Calculated properties

Task: estimate the PBE result for Ir₂RuWO₈ (space group Pmmm) (-1.5% biaxial strain parallel to (001)).
Answer: lattice parameter a 3.079 angstrom, cell parameter along the b axis 6.385 angstrom, cell length c 6.617 angstrom, density 10.18 g/cc, average nearest-neighbor distance 1.963 angstrom and shortest Ru–X distance (X in the first shell) 1.933 angstrom

Q: What does r2SCAN give for a sheet of GeTe?
A: The lattice parameter a is 4.185 angstrom, the cell parameter along the b axis is 4.495 angstrom, the average nearest-neighbor distance is 2.715 angstrom, the thickness between the outermost atoms is 2.917 angstrom, the shortest Te–X distance (X in the first shell) is 2.715 angstrom and the longest Te bond length in the first coordination shell is 3.369 angstrom.